Simulation summary

Cs8CrAs14O4 (space group C2, monoclinic) | r2SCAN+rVV10 | shear modulus G 4 GPa | modulus of elasticity in tension 11 GPa
tungsten sesquioxide (space group R-3c, rhombohedral) | r2SCAN | net spin moment 0.0 Bohr magnetons per atom
FeCoAl4 (space group P4/mmm, tetragonal) | PBEsol | bulk modulus B 154 GPa
NbAsS5 (space group P-1) | r2SCAN+rVV10 | calculated E_g (direct) 0.21 eV
CrRh3O6 (space group P2_1/c, monoclinic) | r2SCAN+U | calculated band gap 1.0 eV
Cu2Te (space group I4132), no spin | r2SCAN+rVV10 | volume 18 Å³ per atom
HoPtAu (space group P-62m, hexagonal) | r2SCAN | shear modulus G 29 GPa | modulus of elasticity in tension 82 GPa
Au2MoO6 (space group P4_2/mnm, tetragonal) | r2SCAN | crystal density 8.42 g/cm3 | E_hull (compound itself excluded from the hull) 308 meV atom⁻¹ | cohesive energy of the solid 3.94 eV per atom
Bi2NiS5 (space group C2/m) | r2SCAN+rVV10 | calculated E_g (direct) 0.75 eV
ZnGa2SiO6 (space group Cmcm, orthorhombic) | r2SCAN | calculated E_g (direct) 3.55 eV
KBaHgSb (space group P4/nmm, tetragonal) | r2SCAN | shear modulus G 14 GPa | modulus of elasticity in tension 34 GPa
Ni2O(SeO4) (space group I4_1/amd, tetragonal) | r2SCAN+U | crystal density 4.85 g/cm3
NiGe3 (space group Cmce, orthorhombic) | r2SCAN | formation enthalpy 0.1 eV per atom
Cu3ScIr2O6 (space group P6_3/mcm, hexagonal) | r2SCAN | volume 12 Å³ per atom
NbMnFeAl (space group F-43m, cubic), (311)-oriented surface | r2SCAN | surface energy 2.3 J/m²
NiPtGeO5 (space group Cc) | r2SCAN+U | volume 10 Å³ per atom
K3CuSb2 (space group P21) | r2SCAN | volume 37 Å³ per atom
Sn2C (space group P-3m1, trigonal) | r2SCAN | crystal density 6.60 g/cm3 | E_hull (compound itself excluded from the hull) 943 meV atom⁻¹ | cohesive energy of the solid 3.77 eV per atom | DOS at E_F 0.27 per eV per atom
Nb2V4O9 (space group P3_1, trigonal) | r2SCAN | highest magnetic moment on any atom 1.82 μB | magnetisation μ_0M 0.00 T | energy gain of the FM state over the most stable alternative spin configuration -235 meV per magnetic atom
Y5C3P (space group R3, rhombohedral) | r2SCAN | net spin moment 0.0 Bohr magnetons per atom
V2SiO4 (space group Pmma) | r2SCAN+DMFT at 600 K | proportion of the DMFT states at the poorer bandgap edge belonging to one kind of magnetic ion 92 %
Rb2W2O3(O2)4·3H2O (space group P-1) | HSE06 | calculated band gap 4.8 eV
GaMoO2 (space group P2_1/m, monoclinic) | r2SCAN | formation enthalpy -1.6 eV per atom
Be2GeON2 (space group P-4m2, tetragonal) | r2SCAN | volume 8 Å³ per atom